First-principles data

monoclinic Sn₂SI₂ in C2/m, no. 12
functional: an optimally tuned hybrid (PBE-based)
tuned share of exact exchange at short range: 35.9 %
spread of the Wannier function that it's tuned on: 3.09 Å²

hexagonal BaF₂ in P6̄2m, no. 189
functional: HSE06
net magnetic moment: 0.00 μB/atom

CuCd2InSe4 in I-42m
functional: r2SCAN+rVV10
density: 5.69 g/cm³
energy above competing phases: 8 meV/atom
cohesive energy: 3.15 eV/atom

Li2SnN2 in P-3m1
functional: HSE06, on r2SCAN+rVV10's cells
change in the HSE06 band gap for 1% of stretch in the plane: -148 meV

YOs2B2 in Fddd
functional: PBE
formation energy: -0.46 eV/atom

cubic RbSbF₆ in Fm3̄m, no. 225
functional: PBE
calculated band gap: 5.31 eV

rhombohedral LiMgH₃ in R3c, no. 161
functional: r2SCAN
formation energy: -0.34 eV/atom

hexagonal SrCN₃H₃ in P6₃/m, no. 176
functional: PBE
volume: 11.7 Å³/atom